{"formula": "Cd-Pt-Ag compound Cd3Pt4Ag", "sg": "I4/mmm", "xc": "PET-OMAD-S (machine-learned potential)", "C44 [GPa]": 71.31, "polycrystalline Poisson's ratio ν (Hill average)": 0.362, "speed of sound (longitudinal, polycrystalline) [km s⁻¹]": 3.857, "S-wave velocity of the polycrystalline material [km s⁻¹]": 1.795, "elastic Debye temperature θD [K]": 236.9}
{"formula": "Hg5SSe4", "sg": "I-4", "xc": "Stillinger-Weber (force field)", "C44 [GPa]": 23.93, "polycrystalline Poisson's ratio ν (Hill average)": 0.338, "speed of sound (longitudinal, polycrystalline) [km s⁻¹]": 3.150, "S-wave velocity of the polycrystalline material [km s⁻¹]": 1.557, "elastic Debye temperature θD [K]": 172.3}